Simulation summary

According to HSE, CdCu2In2Se5 (Cm, no. 8) (+0.8% (001) biaxial strain) has a computed smallest direct gap of 0.627 eV, an energy relative to the unstrained cell of 0.679 meV/atom and a mean in-plane stress, positive in tension of 0.526 GPa.

As measured, Bi2GeO5 (orthorhombic, Cmc21) has an optical gap of 3.35 eV (powder, nanostructure, from absorption edge near 370 nm, nanosheet microflowers, UV-vis diffuse reflectance). According to TM, Bi2GeO5 (Cmc2_1, no. 36) (-1% (100) biaxial strain) has a computed smallest direct gap of 2.777 eV.